Calculated properties

According to DFT-PBEsol, PdAu (space group R-3m) (+0.8% biaxial epitaxial strain on (0001), i.e. {111} referred to the cubic parent cell) has a lattice constant a of 2.840 Å and a length of lattice vector c of 13.62 Å.